ωB97M-V/SMD//B3LYP-D4 gives the aqueous cleavage of the Ge-N bond of GeF3-NH2 (a cluster model of the oxidised surface of a nitride of Ge) by HF with H3O⁺ (3 further explicit waters, etchant at 1 mol/L, its parts already together, associative path) (remark: this method missed its lab check) a Gibbs energy change ΔG for forming the prereaction complex from the separated reactants at 25 °C of 27.7 kJ/mol, a G$_{rel}$ of the Ge–F bond-forming, H-transfer transition state TS1 (25 °C, zero at separated reactants) of 28.6 kJ/mol, a free energy of intermediate 1 (adduct) at 25 °C with respect to the separated reactants of -8.1 kJ/mol, a free energy of intermediate 2 (an adduct) with respect to the isolated reactants at 25 °C of -51.9 kJ/mol, a ΔG(25 °C) for separated reactants → TS3 (H transfer accompanying Ge–O formation) of -47.0 kJ/mol and a G(INT3, adduct) − G(separated reactants) at 25 °C of -92.5 kJ/mol. DFT-HSE06 gives a pair made of interstitial Ni and a substitutional Ga impurity in Si-I (charge 0, spin 1/2, about Cs symmetry, nucleus: Si with 1 Ni at 2.33 Å, 3 Si at 2.34 to 2.37 Å and 1 Ga at 2.55 Å, 2.33 Å from the atom with the most spin, mean of 2 alike) (remark: the isotropic part lacks core polarization) a weakest principal silicon-29 hyperfine coupling of 5.45 MHz, a ²⁹Si hyperfine parameter A$_2$ (principal values ordered by magnitude) of 8.90 MHz and a largest-magnitude principal value of the ²⁹Si hyperfine tensor of -22.9 MHz. r²SCAN+rVV10 predicts that CO adsorbed on Pt(111)-(2×2)-O with 0.25 ML O in fcc hollows (adsorbed without dissociation, 0.94/nm²) (remark: at best metastable, as a reacted form is lower in r2SCAN+rVV10; a bond of the surface opens) has a shortest C(adsorbate)-Pt(surface) bond length of 2.07 Å, a shortest C(adsorbate)-O(surface) bond length of 1.28 Å and a largest-magnitude change in C-O bond length on adsorption (signed) of 0.068 Å. optB88-vdW//rev-vdW-DF2 predicts that the surface step ZrI$_4$* + AlI$_2$* → AlI$_3$* + ZrI$_3$* at the Al-terminated (110) facet of D0_23-type ZrAl$_3$ (remark: the same calculation in rev-vdW-DF2 missed its lab check; only an estimate, as no saddle converged; further bonds break past the saddle) has an E$_{act}$ vs. separately adsorbed reactants of 0.45 eV.